First-principles data

Calculations on V_O + N near the interface of amorphous SiO2 on single-layer MoS2 (z = 1.8 Å into amorphous SiO2, with z = 0 at interface 1) with HISS (remark: one site in one model; not checked against measurements) yield an energy required to remove the N atom to a free neutral atom at fixed defect charge 0 of 5.32 eV, a binding energy of N relative to the free atom (positive = bound), Fermi energy at the gap centre of monolayer MoS2 of 5.32 eV and a passivation energy relative to a free N atom (positive for binding), E_F at the conduction-band edge of monolayer MoS2 of 6.19 eV. Calculations on the oxygen vacancy with an added nitrogen atom near the interface of Al2O3 deposited on GaN(0001) (Ga-face (0001) GaN/a-Al2O3 interface 1, 0.8 Å into the Al2O3) with HISS (remark: one site in one model; a lower structure may be missing; not checked against measurements) yield a nitrogen binding energy referenced to the free atom (Fermi energy at the GaN valence-band maximum, positive if favourable) of 1.37 eV and a BE w.r.t. free N atom (positive = bound, midgap E_F in GaN) of 4.50 eV. Calculations on V_O–N complex near the a-SiO2/a-InGaZnO4 interface, model 2 (z = 1.2 Å into amorphous InGaZnO4, with z = 0 at interface 1) with HSE06 (remark: one site in one model; the defect moves or rebonds away from this site; a nearby site is lower; a lower state of another sort isn't counted; a lower structure may be missing; not checked against measurements) yield a nitrogen binding energy (positive when bound, relative to the free atom) for E_F at the bottom of the conduction band of amorphous InGaZnO4 of 3.75 eV. Calculations on V_O with added N near the a-Al2O3/a-InGa3Zn2O8 interface (z = 1.2 Å into amorphous Al2O3, with z = 0 at interface 1) with HISS (remark: one site in one model; a nearby site is lower; a lower state of another sort isn't counted; includes a wider rearrangement of the stack; a lower structure may be missing; the passivant doesn't stay bonded at the defect; an unsure charge correction; not checked against measurements) yield a binding energy with respect to atomic N (positive = exothermic binding) at E_F = E_V + E_g/2 of amorphous InGa3Zn2O8 of 2.21 eV.